{"formula": "Tl2PdAs4Se8", "sg": "P-1", "xc": "r²SCAN+rVV10, harmonic", "lowest zone-center optical phonon frequency from r2SCAN (imaginary modes shown as negative) [cm-1]": 28, "r2SCAN maximum zone-center phonon frequency without the nonanalytic correction [cm-1]": 264, "minimum r2SCAN phonon frequency at cell-doubling zone-boundary points (negative if imaginary) [cm-1]": 13, "r2SCAN most negative phonon frequency (0 if no imaginary modes) [cm-1]": 0, "r²SCAN maximum phonon frequency ω_max [cm-1]": 268, "average phonon frequency (r2SCAN) [cm-1]": 127}
{"formula": "Sc3B3N", "sg": "Cmcm", "xc": "GGA-PBEsol", "B0 [GPa]": 178}
{"formula": "Cu2GaAlO4", "sg": "P-3m1", "xc": "r²SCAN+U", "ΔHf [eV atom⁻¹]": -1.98}
{"formula": "KBa3Ta4O12", "sg": "Im-3m", "xc": "r²SCAN", "shear elastic modulus [GPa]": 112, "Young's modulus of elasticity [GPa]": 283}
{"formula": "MgNi3O4", "sg": "P4/mmm", "xc": "r²SCAN+U", "V/N [A^3/atom]": 9.2}
{"formula": "ZrNb3O", "sg": "P4/nmm", "xc": "r²SCAN", "B0 [GPa]": 188}
{"formula": "TiTaB2", "sg": "Pmc21", "xc": "r²SCAN", "B0 [GPa]": 258}
{"formula": "SnGe7Te8", "sg": "R3m", "xc": "r²SCAN+rVV10", "density [g cm⁻³]": 6.13, "ΔE vs. competing phases [meV/atom]": 30, "energy of cohesion [eV atom⁻¹]": 3.31}